According to GGA-PBE, the (1 0 0) surface plane of ordered Zr$_{0.5}$Hf$_{0.5}$O$_{2}$ (I$\bar{4}$m2, #119) (t$_{film}$ = 6.0 Å) has a mean distance to the nearest neighbour of 1.995 Å, a distance between the film's outermost nuclei of 4.873 Å and a shortest distance between two atoms of 1.916 Å. At the r²SCAN level, Mg3PAs (Pmm2) shows a calculated widest gap near the Fermi level of 1.613 eV and a calculated gap between filled and empty levels of 1.613 eV. At the DFT-LDA level, a 2D sheet of ordered W$_{0.5}$Mo$_{0.5}$Se$_{2}$ (Pmmn, #59) (2-layer stack) (remark: doubtful) shows a mean electron effective mass of 0.90 electron masses. At the PBE+D3(BJ) level, a neutral Te-on-Se antisite (6-fold site) in Sb2SeTe2 (P1) (30-atom cell, from the pure elements) shows a formation energy of 0.39 eV. At the GGA-PBEsol level, the (0001) surface of TaMo4 (R-3m) (4.6 Å film) shows a surface energy of 3.16 J/m². At the rev-vdW-DF2 level, As incorporated on the Se sublattice (next to 2 Ti and 1 Zr) in ordered Zr$_{0.5}$Ti$_{0.5}$SeTe (Pm, #6) (on 1 of 8 sublattice sites) (remark: doubtful: it includes the strain energy of another functional's geometry) shows a substitution energy of 1.33 eV. At the GGA-PBE level, a 2D sheet of VReSe$_{3}$S (remark: doubtful) shows an ionization potential of 5.02 eV. According to r²SCAN, Zn incorporated on the Ga sublattice (next to 4 Sb) in In$_{2}$Ga$_{4}$P$_{3}$Sb$_{3}$ (Pmm2, #25) (on 1 of 8 sublattice sites) has a density of states within about 0.4 eV of the Fermi level of 0.106 states/eV per atom. According to GGA-PBEsol, the (1 0 0) surface plane of Si$_{2}$CGe (Pmn2$_{1}$, #31) (t$_{film}$ = 8.4 Å) (remark: doubtful: it includes the strain energy of another functional's geometry) has a surface energy of 0.83 J/m². According to GGA-PBE, the (11$\bar{2}$0) surface plane of ordered Mg$_{0.5}$Zn$_{0.5}$S$_{0.5}$Se$_{0.5}$ (P3m1, #156) (t$_{film}$ = 10.1 Å) has a calculated smallest direct gap of 2.440 eV. According to SevenNet-0+D3(BJ) (machine-learned potential), Sc2GaAlO6 (R3) has a shear modulus (Hill average) of 82.36 GPa, a Young's modulus (Hill average) of 215.3 GPa, an elastic constant C11 of 333.2 GPa, an elastic constant C12 of 166.3 GPa, an elastic constant C13 of 115.7 GPa and an elastic constant C33 of 248.2 GPa. According to DFT-LDA, a 2D sheet of ordered Zr$_{0.5}$Ti$_{0.5}$Se$_{1.5}$Te$_{0.5}$ (Pm, #6) (1 layer thick) (remark: doubtful: it includes the strain energy of another functional's geometry) has a formation energy of -1.05 eV per atom.